intermetallic Sr6Pt2Ag (space group P-31m) | r2SCAN | absorption cross section per unit volume of a small sphere in water from 400 to 700 nm: 47 μm²/μm³ | absorption cross section per unit volume of a small sphere in water from 700 to 1350 nm: 7.3 μm²/μm³
intermetallic Fe3Pt12Cu (space group P4/mmm) | r2SCAN | intraband plasma frequency: 5.09 eV | RMS Fermi velocity: 4.44 ×10⁵ m/s | ρλ: 10.1 ×10⁻¹⁶ Ω m² | minimum plasma energy ħω_p: 4.69 eV | maximum plasma frequency: 5.28 eV | figure of merit ρλ along the optimal transport axis: 9.23 ×10⁻¹⁶ Ω m²